{"formula": "Ti2WZrC4", "sg": "I-4m2", "xc": "PBEsol", "bulk modulus [GPa]": 290}